Calculated properties

## BaLaCuSe<sub>3</sub> (Pnma, orthorhombic)
r2SCAN+rVV10 results
mass density: 5.79 g/cm³
E<sub>hull</sub> (compound itself excluded from the hull): -43 meV per atom
atomization energy per atom: 4.99 eV atom⁻¹

## sodium zinc orthophosphate (P2<sub>1</sub>/c, monoclinic)
r2SCAN+rVV10 results
shear elastic modulus: 20 GPa
E: 54 GPa

## Nd<sub>4</sub>GeSe<sub>3</sub> (I4/mmm, tetragonal)
r2SCAN meta-GGA results
formation energy per atom: -1.93 eV atom⁻¹

## Y4ThN5 (C2/m)
r2SCAN meta-GGA results
magnetic moment: 0.00 μB per atom

## chalcopyrite CGSe
r2SCAN meta-GGA results
bulk modulus: 70 GPa
observed: bulk modulus 71 GPa (chalcopyrite)

## TbY2Pd (Pnma)
r2SCAN meta-GGA results
remark: 4f moments left out
magnetic moment: 0.18 μB per atom

## Li3BS3 (Pnma)
r2SCAN meta-GGA results
bulk modulus: 28 GPa

## SrBi<sub>2</sub>Te<sub>4</sub>(0001) surface (R-3m, rhombohedral)
r2SCAN meta-GGA results
IP: 5.89 eV

## SrCaMgSi<sub>2</sub>O<sub>7</sub>(100) surface (P2<sub>1</sub>, monoclinic)
r2SCAN meta-GGA results
γ<sub>surf</sub>: 1.12 J m-2

## La<sub>5</sub>Pb<sub>4</sub> (Pnma, orthorhombic)
r2SCAN meta-GGA results
remark: the magnetic order is undecided
magnetic moment: 0.08 μB per atom

## ZnInPSe (R3m, rhombohedral)
r2SCAN+rVV10 results
volume per atom: 24.1 Å^3/atom

## Ti<sub>2</sub>WRh<sub>9</sub> (R3m, rhombohedral), V<sub>W</sub> (q = 0)
r2SCAN meta-GGA results
E<sub>f</sub>(V<sub>X</sub>) for the most electronegative element X: 3.32 eV
total magnetic moment difference (cell with one vacancy minus perfect cell): 0.00 Bohr magnetons

## sulvanite Cu<sub>3</sub>NbTe<sub>4</sub> (P-43m, cubic)
derived from HSE06, and from the study of doping limits (r2SCAN, against HSE06's band edges) results
energy span from the hole-doping limit to the electron-doping limit: 1.85 eV

## LaPd<sub>2</sub>Sb<sub>2</sub> (P4/nmm, tetragonal)
r2SCAN+rVV10 results
mass density: 8.72 g/cm³
E<sub>hull</sub> (compound itself excluded from the hull): -16 meV per atom
atomization energy per atom: 4.70 eV atom⁻¹
N(E<sub>F</sub>): 0.34 per eV per atom

## HgZnSn<sub>2</sub>As<sub>4</sub> (I-4, tetragonal)
r2SCAN+rVV10 results
magnetic moment: 0.00 μB per atom

## Rb<sub>2</sub>CeTe<sub>3</sub>O<sub>12</sub> (R-3m, rhombohedral)
r2SCAN meta-GGA results
magnetic moment: 0.00 μB per atom

## Rb<sub>2</sub>MgCl<sub>4</sub> (I4/mmm, tetragonal)
r2SCAN+rVV10 results
mass density: 2.84 g/cm³
E<sub>hull</sub> (compound itself excluded from the hull): -3 meV per atom
atomization energy per atom: 3.56 eV atom⁻¹

## Ag<sub>4</sub>TiIr<sub>3</sub>(SO<sub>4</sub>)<sub>8</sub> (P-1, triclinic)
r2SCANh results
calculated band gap E<sub>g</sub>: 2.41 eV

## Co4Pt5 (I4/mmm), (301) surface
r2SCAN meta-GGA results
non-dissociative H<sub>2</sub>O adsorption energy with the r2SCAN functional: -0.61 eV

## strontium metagermanate (P2<sub>1</sub>/c, monoclinic)
r2SCAN+rVV10 results
shear elastic modulus: 35 GPa
E: 90 GPa

## SbAsS<sub>3</sub>(001) surface (Pnma, orthorhombic)
r2SCAN+D4 results
γ<sub>surf</sub>: 0.17 J m-2

## Ag2AlBSe4 (I-4)
r2SCAN meta-GGA results
shallow-acceptor binding energy (hydrogenic effective-mass model): 143.0 meV
hydrogenic acceptor radius: 5.4 Å
hydrogenic donor binding energy: 25.6 meV
effective donor Bohr radius a<sub>D</sub>: 29.9 Å
ε<sub>static</sub> (point-charge screening): 9.4

## Sr24Nb15SbO64 (R3m)
r2SCAN meta-GGA results
formation energy per atom: -3.09 eV atom⁻¹

## ScV2O6 (P21/m)
r2SCAN+U results
magnetic moment: 0.11 μB per atom